Calculated properties

Task: estimate the optB88-vdW//rev-vdW-DF2 result for adsorbed SiCl3 on the Si-terminated (110) surface of Mo3Si at a preadsorbed Si coverage of 5.9 atoms nm⁻² (in-plane cell area 1.35 nm²) (remark: the same calculation in rev-vdW-DF2 missed its lab check on clean surfaces).
Answer: formation energy (against HCl(g), SiH4(g) and H2(g)) -3.10 eV and change in adsorption energy from the clean surface (positive if weaker) 0.73 eV

Task: estimate the HSE06 result for Al on Ga's site next to B on Ga's site in wurtzite GaN (space group P63mc) (charge +1, spin 1/2, about Cs symmetry, nucleus: Ga with 4 N at 1.93 to 1.95 Å, 1.94 Å from the atom with the most spin, mean of 2 alike).
Answer: quadrupole coupling eQVzz/h of ⁶⁹Ga 13.0 MHz, field-gradient asymmetry η 0.09, net spin on the atom (in its Voronoi cell) -0.005 electrons, net s spin on the atom (in its PAW sphere) -0.006 electrons, net p spin on the atom (in its PAW sphere) -0.011 electrons and net d spin on the atom (in its PAW sphere) 0.009 electrons

Q: What does r2SCAN+rVV10 give for the ligand transfer F* + BBr3 → Br* + BFBr2, which hands Br to a top Ga atom (originally bonded to 5 F) on five-coordinate site of GaF3(01-12) (surface area of 2.01 nm² per cell) (remark: not checked against measurements)?
A: The adsorption energy before reaction (negative if bound) is -1.30 eV, the reaction energy (from the separated reactants to the separated products) is -0.89 eV, the reaction energy (from the separated reactants to the adsorbed products, before desorption) is -1.29 eV and the desorption energy of the gaseous product is 0.40 eV.

Task: estimate the r²SCAN result for Cu substituting for Ga at the Sb core of a 90° Shockley partial in gallium(III) antimonide (space group #216) (Burgers vector 1/6⟨112⟩, line along ⟨110⟩, glide plane (111), core structure: glide set, with the double-period reconstruction, one defect per 17.3 Å of line) (remark: this method missed its lab check in Si; includes the potential of a charged line, which depends on the cell).
Answer: binding energy to the dislocation (positive if they attract, Fermi level 0.07 eV above the valence band) 0.75 eV and binding energy to the dislocation (positive if they attract, Fermi level 0.35 eV above the valence band) 0.82 eV

Q: What does PBEsol give for randomly placed Hf atoms on Cu sites in Cu (space group Fm-3m) (2.9 per 100 lattice sites)?
A: The typical distance from Hf to the nearest Hf is 4.00 Å, the typical distance from Hf to the nearest Cu is 2.58 Å and the typical distance from Cu to the nearest Cu is 2.49 Å.

Q: What does DD-PBE0 on HSE06 geometries give for a Hf_Y-F_O pair in cubic yttrium(III) oxide (space group #206) (charge -2, spin 1, on the Y site with 6 O at a mean 2.28 Å, about C1 symmetry, nucleus: Y with 6 O at 2.28 to 2.35 Å, 3.75 Å from the atom with the most spin) (remark: hardly checked against measurements for such a metal; the orbital term is left out, and may be large; the isotropic part lacks core polarization)?
A: The isotropic ⁸⁹Y hyperfine coupling a is -20.6 MHz and the axial ⁸⁹Y hyperfine coupling b (A∥ = a + 2b) is -1.08 MHz.

Task: estimate the r2SCAN + defect scattering theory result for a V_Ti-C_i pair in Al2Ti (space group #65) (with b the longer of the a and b axes) (remark: not checked against measurements).
Answer: residual resistivity in the dilute limit (averaged over directions) 50.5 μΩ cm per at.%, residual resistivity in the dilute limit (along a) 36.6 μΩ cm per at.%, residual resistivity in the dilute limit (along b) 54.6 μΩ cm per at.% and residual resistivity in the dilute limit (along c) 60.4 μΩ cm per at.%

Task: estimate the HSE06 result for a Ga atom (bonded to 4 N at 1.88 to 2.34 Å; 2.0 Å from the defect's centre; 0.9 Å into the GaN from the interface at the N face (000-1) of GaN) at interstitial H (charge +1; 2.8 Å into the GaN from the interface at the N face (000-1) of GaN) in a stack of Al0.25Ga0.75N grown pseudomorphically on GaN(0001) (remark: one small model of the interface; the alloy is an ordered stand-in).
Answer: intrinsic-atomic-orbital (IAO) charge of Ga (ground state) 0.85 e

Q: What does rev-vdW-DF2 give for CH3CH(CH3)OH* → CH3CH(CH2)OH* + H* on Mo(110) precovered with 1.8 CH2CHCHCH2/nm² (in-plane cell area 1.12 nm²) (remark: this method missed its lab check on clean surfaces' barriers; the layer has a lower arrangement that the search missed; any barrier to entering the layer is left out)?
A: The energy of the transition state relative to the gas-phase reactant is -0.20 eV.

Task: estimate the r2SCAN+rVV10 result for a free-standing (101) slab of polar orthorhombic (Pca21) HfO2 with 8 cation layers (bulk P ∥ c, 1×2 cell, 1 × [F⁻(ads) on the +P face, substitutional F_O on the −P face] per 73 Å² cell) (remark: not checked against measurements; the bare film is only metastable).
Answer: change in ionisation energy from the bare film (from the bulk band edge, mean of both faces) 0.39 eV

Q: What does r2SCAN with a full core hole give for an O atom (of a hydroxyl; neighbours Zn at 2.05 Å (which has 4 O), In at 2.16 Å (6 O), In at 2.57 Å (6 O); H at 0.968 Å; 0.97 Å from the defect) at interstitial H (charge +1; as a hydroxyl; nearest metals Zn at 2.4 Å, In at 2.6 Å, In at 2.7 Å, Ga at 2.9 Å and In at 3.4 Å) in InGaZnO4 (amorphous, low density, 5.53 g/cm³) (remark: such values missed their lab check; a learned potential made the glass; includes a lasting rearrangement of the glass)?
A: The shift of the onset of the O K-edge absorption (relative to the same atom without the defect) is 1.86 eV and the shift of the centroid of the O K-edge absorption (relative to the same atom without the defect) is 1.12 eV.

Q: What does r²SCAN give for an In atom (bonded to 5 O; to 6 O without the defect; 2.38 Å from the defect) at an O vacancy holding one H (charge +1; as H on metal; the missing O was bonded to 1 In and 3 Zn; nearest metals Zn at 2.0 Å, Zn at 2.1 Å, In at 2.4 Å, Zn at 2.8 Å and Zn at 3.4 Å) in a-In-Zn-O (cation ratio In:Zn = 1:3) (remark: not checked against measurements; a learned potential made the glass; without the cell's charged background, about 0.2 eV higher per unit of positive charge; with the core hole its sign may differ)?
A: The initial-state In 1s binding-energy shift (relative to its element's mean in the defect-free film) is 0.10 eV and the initial-state In 1s binding-energy shift (relative to the same atom without the defect) is 0.47 eV.

Task: estimate the LDA result for rock-salt MgO:(Sc,N) with 1 Sc_Mg and 1 N_O in 16 formula units (most stable configuration found, fully relaxed (zero stress), space group I4mm, a ≤ b ≤ c in pseudocubic setting, single domain, clamped, 0 K) (remark: the same calculation in r2SCAN+rVV10 missed its lab check; r2SCAN+rVV10 misses the rise in permittivity seen in real (Be,Mg)O films).
Answer: mean static permittivity 10.7, static permittivity along a 10.6, static permittivity along b 10.6 and static permittivity along c 10.9

Task: estimate the HSE06 result for H_i close to the Si(111)–Si3N4 boundary (distance to interface 1 = 0.6 Å, in a-Si3N4, CN(N) = 1 at q = +1, CN(Si) = 1 at q = -1) (remark: one site in one model; its rebonding leaves an atom further out short of a bond; this method missed its lab check).
Answer: isotropic Si-29 hyperfine coupling of the atom with the most spin (charge state 0) -317.7 MHz

Task: estimate the RPBE//r2SCAN+rVV10 result for the reaction C2H5* → H* + C2H4(g) (β-hydride elimination; the group's β H atom goes to a surface As atom that is bonded to its site) at two atoms of one trimer (As-C2H5 and bare As) on otherwise clean InAs(111)B-2×2 (A = 1.92 nm² per surface cell) (remark: not checked against measurements; a higher saddle may lie on the way; other bonds change too; the forward barrier counts from a state in which a bond has already changed; the saddle covers only part of the step; the surface rearranged as it relaxed).
Answer: activation barrier (from the start of the path) 1.59 eV and reverse barrier (from the adsorbed products) 0.54 eV

Task: estimate the PBEsol on r2SCAN geometries result for an extra Mo atom in amorphous Sc2O3 (charge 0, mean over cells' lowest sites) (remark: not checked against measurements; a learned potential made the glass).
Answer: solution energy (against bulk Mo) 3.84 eV and solution energy (against a free Mo atom) -3.28 eV

Q: What does HSE06 (relaxed in HSE06) give for Cl on O's site in amorphous In-Zn oxide (In:Zn = 2:1) (at an O site originally bonded to In at 2.10 Å, In at 2.18 Å, In at 2.26 Å, In at 2.26 Å) (remark: a learned potential made the glass; not checked against measurements; one site in one model)?
A: The Fermi level, counted upwards from the conduction band minimum, at which the ion takes two electrons and parts into a neutral O vacancy and a distant ion (charge +1) is 0.69 eV.

Q: What does LAK on r2SCAN geometries give for an O atom (neighbours In at 2.08 Å (which has 4 O), In at 2.21 Å (5 O), In at 2.32 Å (6 O), In at 2.34 Å (4 O); 3.19 Å from the defect) at an O vacancy holding one H (charge 0; as H on metal; the missing O was bonded to 1 In and 3 Zn; nearest metals Zn at 2.0 Å, Zn at 2.0 Å, In at 2.2 Å, Zn at 2.8 Å and In at 3.0 Å) in amorphous In-Ga-Zn oxide (In:Ga:Zn = 3:1:1) (remark: a learned potential made the glass; it may ionize in a larger cell; this form is never the stable one in HSE06)?
A: The net s spin on the atom (in its PAW sphere) is 0.014 electrons and the net p spin on the atom (in its PAW sphere) is 0.106 electrons.

Task: estimate the RPBE//r2SCAN+rVV10 result for the etch step (*N)2(*NH)Sn(NH2) + HCl(g) → (*N)2(*NH)SnCl + NH3(g) (HCl replacing NH2; Sn in place of the reacting Si atom) on (0001) face of beta-Si3N4 carrying 6.0 NH2 and 6.0 NH groups per square nanometer (simulation cell of 1.50 nm²) (remark: r2SCAN+rVV10 missed its lab check on barriers; a higher saddle may lie on the way; the saddle covers only a later part of the step; the saddle covers only part of the step).
Answer: reverse barrier (from the adsorbed products) 0.25 eV

Q: What does r2SCAN+rVV10 give for initially clean Nb(110) after adsorption of 9.8 S atoms per nm² (surface area of 0.92 nm² per cell) (remark: a rebuilt layer, which a real surface needn't reach)?
A: The mean Bader charge before the modification (lifted surface Nb bonded to 6 S of the added atoms) is -0.10 e, the mean Bader charge after the modification (lifted surface Nb bonded to 6 S of the added atoms) is 1.40 e, the mean length of the intact back bonds to Nb before the modification (lifted surface Nb bonded to 6 S of the added atoms) is 2.852 Å and the mean length of the intact back bonds to Nb after the modification (lifted surface Nb bonded to 6 S of the added atoms) is 2.980 Å.

Q: What does ωB97M-V//r2SCAN+rVV10 give for the reaction O-In(acac)2* + H2O → O-In(OH)(acac)* + Hacac (co-reactant's ligand exchange; following O-H* + In(acac)3 → O-In(acac)2* + Hacac; the grafted In is bonded to one O and one OH of the surface) on hydroxylated wurtzite ZnO(0001), with 5.6 bridging OH per nm² (1.08 nm² cell) (remark: not checked against measurements; the polar slab has an unscreened field)?
A: The adsorption energy before reaction (negative if bound) is -1.03 eV, the reaction energy (from the separated reactants to the separated products) is 0.95 eV, the reaction energy (from the separated reactants to the separated products, at the best site found) is 0.84 eV, the reaction energy (from the separated reactants to the adsorbed products, before desorption) is -0.14 eV and the desorption energy of the gaseous product is 1.08 eV.

Task: estimate the rev-vdW-DF2 result for atomic H adsorbed on Co/Si-terminated CoSi(100) precovered with 1.3 iPr-amd per nm² (1.56 nm² cell, iPr-amd: N,N'-diisopropylacetamidinate).
Answer: shortest bond from adsorbate H to surface Co 1.63 Å and shortest bond from adsorbate H to surface Si 1.75 Å

Q: What does RPBE on r2SCAN geometries give for Mn on W's site in W (space group Pm-3n) (the lowest of the inequivalent sites)?
A: The magnetic moment of Mn is 1.57 μB.

Q: What does PBEsol give for a N_Ge-C_Ge pair in α-germanium (at the measured lattice, charge -3, C1 symmetry, local vibrational mode: the 3rd highest of 5, mainly a stretch of Ge-N)?
A: The harmonic wavenumber (64-site cell, one k-point) is 497 cm-1.

Q: What does optB86b-vdW give for a WSSe/WSSe bilayer whose lower layer has its Se side up and upper layer its Se side down (S-W-Se then Se-W-S from the bottom), sliding from AbA BcB to AbA CaC (under 8 GPa of vertical compressive stress, atomic planes lettered upward, capitals mark anions) (remark: the same calculation in r2SCAN+rVV10 missed its lab check; sensitive to the choice of valence shells)?
A: The width of a shear domain wall (Frenkel-Kontorova model) is 2.14 nm.

Q: What does r2SCAN ΔSCF on r2SCAN+rVV10 geometries give for a C atom (bonded to H, O and 2 C) of intact adsorbed AlMe2(OiPr) on a-Al2O3 (7.2 F/nm²) (0.90 nm⁻² coverage) (remark: its lab check passed, but had no case like this; one small patch, and a learned potential made the glass; the surface is metastable, as it has a lower form; a bond of the surface opens)?
A: The core-level C 1s binding energy (from the vacuum level of the adsorbate-free surface, calibrated to one measured line) is 292.74 eV.

Task: estimate the r²SCAN result for In on Si's site with added H near the interface of Si4O5N2 on Si(001) (3.4 Å into the Si from interface 1) (remark: one site in one model; not checked against measurements).
Answer: binding energy (positive if bound) relative to interstitial H 5.5 Å into the Si (Fermi level at the VBM of Si) 1.13 eV, binding energy (positive if bound) relative to interstitial H 5.5 Å into the Si (Fermi level at mid-gap of Si) 1.13 eV and binding energy (positive if bound) relative to interstitial H 5.5 Å into the Si (Fermi level at the CBM of Si) 0.82 eV

Q: What does harmonic transition-state theory on optB88-vdW//rev-vdW-DF2 give for the dissociation of adsorbed Si3H8 into adsorbed SiH3SiH2SiH2 and adsorbed H on the Si-terminated (111) surface of CoSi2 precovered with 3.4 ethylcyclopentadienyl (EtCp) per nm² (in-plane cell area 1.49 nm²) (remark: the same calculation in rev-vdW-DF2 missed its lab check on clean surfaces' barriers; the layer has a lower arrangement that the search missed; the barrier may be too high, as the path starts above the reactants' lowest state)?
A: The log10 of the forward rate constant in s⁻¹ (200 °C) is -10.4, the log10 of the forward rate constant in s⁻¹ (300 °C) is -6.7, the log10 of the forward rate constant in s⁻¹ (400 °C) is -4.1 and the log10 of the reaction probability per collision from the gas (300 °C, if the layer doesn't block it) is -18.1.

Q: What does r²SCAN give for a S_As-C_As pair in zinc blende gallium(III) arsenide (charge 0, Cs symmetry, local vibrational mode: the 2nd highest of 3)?
A: The harmonic wavenumber is 566 cm-1, the harmonic wavenumber (64-site cell, one k-point) is 575 cm-1 and the harmonic wavenumber (¹³C in place of ¹²C at the defect's C) is 546 cm-1.

Task: estimate the PBEsol ΔSCF on r2SCAN+rVV10 geometries result for a C atom (bonded to H, O and C, and to O of the surface) of intact adsorbed MeCHO on hydroxylated monoclinic ZrO2(-111), with 4.5 bridging OH per nm² (coverage 0.75 per nm²) (remark: not checked against measurements; a bond of the surface opens).
Answer: core-level C 1s binding-energy shift (relative to C bonded to H, O and C in gaseous MeCHO) -1.58 eV

Task: estimate the r²SCAN result for a V_Al-Zn_Al pair in 2H-aluminium nitride (M_tot = 3 μ_B at q = +1, M_tot = 2 μ_B at q = 0) (remark: the same atoms are lower as another defect; the spin is unsure; may be a broken-symmetry spin state; from an extrapolated curve; such barriers missed their lab check, and real ones can be far lower).
Answer: Marcus capture barrier (hole capture at charge 0) 0.06 eV

Task: estimate the HSE06 result for Cu on Ga's site with added H near the interface of amorphous SiO2 on amorphous InGaZnO4 (2.8 Å into the amorphous InGaZnO4 from interface 1) (remark: one site in one model; not checked against measurements).
Answer: binding energy (positive if bound) relative to a free H atom (charge +2 before and after) 4.94 eV, binding energy (positive if bound) relative to a free H atom (charge +1 before and after) 4.11 eV and binding energy (positive if bound) relative to a free H atom (charge 0 before and after) 4.81 eV